Compound & Symmetry & Case & Functional & Remark & Result \\
\hline
Fe5Co7 & P3m1 & Ir substituting for Co (site 7 of 7), 14.3% Ir & TASK & doubtful: the result may owe much to the strain of another method's geometry & cell spin magnetic moment 24.82 μ_B; largest atomic spin magnetic moment 2.830 μ_B \\
MgSnZn$_2$O$_4$ & Cm & neutral zinc antisite on the tin site (Zn$_{\mathrm{Sn}}$), 32-atom supercell, elemental reference states & DFT-r2SCAN & - & ΔE$_f$ -1.55 eV \\
ordered ZnS$_{0.5}$Se$_{0.5}$ & Pmm2 & tellurium-on-sulfur substitution (Te$_{\mathrm{S}}$) (site 1 of 3), 1 out of 6 & HSE12s & - & calculated maximum gap around the Fermi energy 2.731 eV; calculated E$_{LUMO}$ − E$_{HOMO}$ 2.731 eV \\
V$_4$AgS$_8$ & I$\bar{4}$m2 & - & DFT-PBEsol & - & incompressibility 86 GPa \\
ordered Mg$_{0.75}$Cd$_{0.25}$O & Cmmm & mercury-on-cadmium substitution (Hg$_{\mathrm{Cd}}$), 1 out of 4 & DD-RSH-CAM & - & calculated maximum gap around the Fermi energy 4.815 eV; calculated E$_{LUMO}$ − E$_{HOMO}$ 4.815 eV \\
V8Au2AlSiB4 & Imm2 & - & DFT-PBEsol & - & atomic volume 12.2 Å³/atom \\
ordered La$_3$MnIn$_{0.5}$Ga$_{0.5}$S$_7$ & P3 & - & B1WC & not the ground state & largest atomic spin magnetic moment 4.388 μ_B \\
Mg$_2$NiO$_3$ & P$\bar{3}$m1 & neutral magnesium vacancy defect (Vac$_{\mathrm{Mg}}$), 54-atom supercell, elemental reference states & BEEF-vdW & - & ΔE$_f$ 5.45 eV \\
GaB4As2P2Sb & P1 & - & optPBE-vdW & doubtful: it includes the strain energy of another functional's geometry & alloy formation enthalpy from the I$\bar{4}$ parent compounds GaB$_4$P$_4$Sb and GaB$_4$As$_4$Sb 3.427 meV atom⁻¹ \\
WMo$_2$Cr (110) & P4/mmm & 6.5 Å thick layer & DFT-r2SCAN & - & surface energy 3.24 J/m² \\
Ca2InBi5 & I4/mmm & neutral Bi vacancy (next to 8 Bi and 4 Ca), 32-atom cell, from the pure elements & TM & doubtful: it includes the strain energy of another functional's geometry & ΔE$_f$ 0.76 eV \\
Cu$_3$AsS$_4$ & P$\bar{4}$3m & niobium-on-copper substitution (Nb$_{\mathrm{Cu}}$), 1 out of 12 & DFT-r2SCAN & doubtful: the average over energy may be far from the value at the Fermi level itself, and can even change the other way & D(E) averaged from about 0.4 eV below to about 0.4 eV above E$_F$ 0.313 states/eV per atom \\
ZnSnPSb (010) & Cc & 12.7 Å thick layer & DFT-PBEsol & - & calculated smallest valence-to-conduction band gap at the same k-point 0.697 eV \\
La$_7$Zr & Fm$\bar{3}$m & - & r²SCAN+SOC & - & D(E) averaged from about 0.4 eV below to about 0.4 eV above E$_F$ 1.477 states/eV per atom \\
TiIr$_4$Zn$_2$Ga & P4/mmm & magnesium-on-titanium substitution (Mg$_{\mathrm{Ti}}$), 1 out of 4 & PET-OMat-S (machine-learned potential) & - & substitution energy E$_{sub}$ 1.61 eV \\
NbW3S7Te & P3m1 & N substituting for S (site 4 of 7), 1 in 21 & r²SCAN+D3(BJ) & - & D(E) averaged from about 0.4 eV below to about 0.4 eV above E$_F$ 0.308 states/eV per atom \\
Cs2Se & - & (010) film, about 10 Å thick & HSEsol & - & E$_{vac}$ − E$_{CBM}$ 0.80 eV \\
Nb2WCrC2 & P4mm & neutral niobium antisite on the tungsten site, supercell of 24 atoms & DFT-PBEsol & - & D(E) averaged from about 0.4 eV below to about 0.4 eV above E$_F$ 0.491 states/eV per atom \\
CuAlTiS$_4$ & Imma & neutral sulfur vacancy defect (Vac$_{\mathrm{S}}$) (next to 1 Al, 1 Cu and 2 Ti), 28-atom host supercell & DFT-HSE06 & - & D(E) averaged from about 0.4 eV below to about 0.4 eV above E$_F$ 0.160 states/eV per atom \\
ordered HfS$_{1.75}$Se$_{0.25}$ & - & neutral sulfur vacancy defect (Vac$_{\mathrm{S}}$) (site 2 of 7) in a sheet, 36-atom host supercell & DFT-PBEsol & doubtful & cell spin magnetic moment 0.386 μ_B; largest atomic spin magnetic moment 0.037 μ_B \\
Ta$_2$Ru$_3$Al (101) & P4/mmm & 5.9 Å thick layer & AM05 & doubtful: it includes the strain energy of another functional's geometry & surface energy 3.37 J/m² \\
Rb$_3$CrH$_6$ & Fm$\bar{3}$m & - & SevenNet-0 (machine-learned potential) & - & incompressibility 18 GPa \\
ordered In$_{0.75}$Al$_{0.25}$As & R$\bar{3}$m & lead-on-indium substitution (Pb$_{\mathrm{In}}$) (site 2 of 2), 1 out of 12 & DFT-PBEsol & - & D(E) averaged from about 0.4 eV below to about 0.4 eV above E$_F$ 0.471 states/eV per atom \\
InAl$_2$NAs$_2$ (11$\bar{2}$0) & P3m1 & 9.6 Å thick layer & DFT-PBEsol & - & ionization potential (IP) 5.22 eV \\